DFT results

According to r2SCAN+U+rVV10, V3TeI4Br3 (space group P1, #1) has an electron mass within layers of 5.2 m_e, an electron density of states mass of 4.4 m_e, an effective density of conduction states at 300 K of 2.3e+20 per cm³, a distance to the next conduction band of its spin of 0.13 eV, a distance to the conduction bottom of the other spin of 1.46 eV and a hole mass of 2.5 m_e.
According to r2SCAN+rVV10, Ba2Ag2HfSe5 (space group C2/m, #12) has a nearest neighbours (Ag–Se) of 2.63 Å, a nearest neighbours (Hf–Se) of 2.66 Å and a nearest neighbours (Ba–Se) of 3.18 Å.
At the r2SCAN+U shifted to the HSE06 gap level, MgMn2(BO3)2 (space group R3, #146) shows a refractive index at 589 nm (across c) of 1.80 and a refractive index at 589 nm (along c) of 1.74.
According to DFT-r2SCAN, SrCaW2O8 (space group I-4m2, #119) has a quadrupole coupling size (Ca) of 1.97 MHz and a highest NQR line (Ca) of 0.422 MHz.